First-principles data

| Compound | Method | Band offset CBM(film) − CBM(substrate) [eV] |
|---|---|---|
| film of PtAs2(100) on cubic CdS(100) | r²SCAN+rVV10 with HSE06 band edges | -0.683 |